Simulation summary

Formula  Symmetry  Case  Functional  Remark  Result  measured
amorphous indium zinc oxide with an atomic In:Zn ratio of 1:2  -  O atom (bonded to 3 In and 1 Zn; 3.77 Å from the defect) at an O vacancy holding two H (charge 0; as two H on metals; the missing O was bonded to 4 In; nearest metals In at 2.3 Å, In at 2.6 Å, In at 2.6 Å, In at 2.8 Å and Zn at 3.0 Å)  LAK on r2SCAN geometries  such values missed their lab check; a learned potential made the glass  ¹⁷O quadrupole coupling constant (C_Q) 2.25 MHz  -
an isolated pair of neutral Co and Ag atoms  -  lowest electronic state found, head-on collision, by centre-of-mass energy  scalar-relativistic LDA  not checked against measurements  distance of closest approach at 1 eV 1.784 Å; distance of closest approach at 3 eV 1.696 Å; distance of closest approach at 10 eV 1.523 Å; distance of closest approach at 30 eV 1.311 Å; distance of closest approach at 100 eV 1.054 Å; distance of closest approach at 300 eV 0.821 Å  -
amorphous InGaZnO4 generated with a cooling rate of 3 K/ps  -  O atom (bonded to 2 In and 1 Zn at 1.93 to 2.06 Å), melt-quench model no. 1, without defects  r2SCAN with semicore states  such values missed their lab check; a learned potential made the glass  ¹⁷O quadrupole coupling constant (C_Q) 5.02 MHz  -
gas-phase reaction [Sn(NH2)2]2 → 2 Sn(NH2)2  -  -  a collision-limit estimate on r2SCAN-D4//PBE0-D3(BJ)  not checked against measurements  maximum possible log10 k∞ at 200 °C, k∞ in s⁻¹ 4.1; maximum possible log10 k∞ at 300 °C, k∞ in s⁻¹ 6.8; maximum possible log10 k∞ at 400 °C, k∞ in s⁻¹ 8.7  -
(110)-oriented silicon terminated with one hydrogen per topmost surface atom  -  SnCl4 adsorbed, 1.25 nm² slab cell, gas phase at 10 Pa  transition-state theory on optB88-vdW//r2SCAN+rVV10  not checked against measurements  common logarithm of the fraction of sites occupied by the intact molecule at equilibrium at 250 °C, disregarding reactions -8.3  -
Ge4 Rh1  P3121  geometry optimized at the r²SCAN level  HSE  -  mean Fermi velocity vF 4.00 ×10⁵ m/s  -
[SnF5(OH)]2− in water  -  S = 0 state in an octahedral environment  B3LYP-D4/C-PCM with no outer waters  -  minimum Sn–F bond length 2.016 Å; longest bonded Sn–F distance 2.024 Å; bond length R(Sn–OH) 2.031 Å  -
C2H6* → C2H5* + H* on Ru(0001)  -  -  rev-vdW-DF2  not checked against measurements  reaction energy with each species adsorbed separately -0.32 eV  -
initially bare Cu(111), after adsorbing 13.7 I per nm²  -  0.66 nm² cell  r2SCAN+rVV10  a rebuilt layer, which a real surface needn't reach; from a provisional projection; r2SCAN+rVV10's magnetism here may be an artefact  average ICOHP of the intact Cu–Cu back bonds before surface modification, for a lifted surface Cu that binds 3 added I -0.91 eV; average ICOHP per intact back bond to Cu on the modified surface (raised surface Cu coordinated by 3 added I) -0.79 eV  -
full-Heusler ScPd2Sn  -  geometry optimized at the r²SCAN level  r2SCAN + SOC + Boltzmann transport with a constant mean free path  not checked against measurements  transverse Lorentz-force magnetoresistance Δρ/ρ (mean over three axes, B × MFP = 100 T nm) 0.97 %; transverse Lorentz-force magnetoresistance Δρ/ρ (mean over three axes, B × MFP = 1000 T nm) 33 %; orbital Δρ/ρ (B ∥ I, three-axis average, Bℓ = 100 T nm) 0.78 %; orbital Δρ/ρ (B ∥ I, three-axis average, Bℓ = 1000 T nm) 22 %  -
a free-standing (001) film of 8 cation layers cut from polar orthorhombic (Pca21) ZrO2  -  polar axis c, bare, faces named by its polarization as cut  r2SCAN+rVV10  not checked against measurements; the film left that phase as it relaxed, and what it became depends on the search; the k-mesh can miss a band edge  ionisation potential at the positive polar surface 7.36 eV; VBM depth below the vacuum level of the negative polar face 7.40 eV; χ (P⁺ surface) 3.44 eV; EA (negative polar face) 3.48 eV; theoretical energy gap (counting any surface states) 3.92 eV  -
gas-phase dissociative ionization e⁻ + Ga(CH2SiMe3)Cl2 → Ga(CH2SiMe3)Cl + Cl⁺ + 2 e⁻  -  -  B2GP-PLYP-D3(BJ)//ωB97X-D3(BJ)  not checked against measurements  thermochemical threshold at 0 K 17.24 eV  -
rock-salt yttrium arsenide  Fm-3m  -  GGA-PBEsol  -  cell length a 5.748 Å  a = 5.796 Å (NaCl structure)
HBr adsorption on hydroxylated hexagonal La2O3(0001), OH coverage 10.0 nm⁻²  -  coverage 0.83 per nm², reacted: split into Br (on La) and H (on O), 1 Br-H bond opened  r2SCAN+rVV10  not checked against measurements; one of several forms of this termination; the surface is metastable, as it has a lower form; other products may be lower  adsorption energy of the reacted state relative to the gas-phase molecule (negative if exothermic) -2.41 eV  -
Ir  Fm-3m  free-standing 1.78 nm thick (111) film, 8 atomic layers, with 7.8 F atoms/nm² adsorbed in an ordered layer on the top face  r²SCAN  this method missed its lab check on elements' work functions  work function Φ averaged over both faces 6.55 eV  -
bare Mo(110) surface  -  N atom (bonded to 2 C, and to 2 Mo of the surface) of intact adsorbed imidazole, adsorbed at an areal density of 0.89/nm²  RPBE ΔSCF on r2SCAN+rVV10 geometries  its lab check passed, but had no case like this  binding energy Eb of the nitrogen 1s level with respect to the Fermi energy after calibration to one experimental line 398.48 eV  -